Rb2AuRhCl6 in Fm-3m
functional: r²SCAN+rVV10
formation energy: -1.33 eV per atom

cubic CsCuBr3 in Pm-3m
functional: DFT-r2SCAN
formation energy: -1.07 eV per atom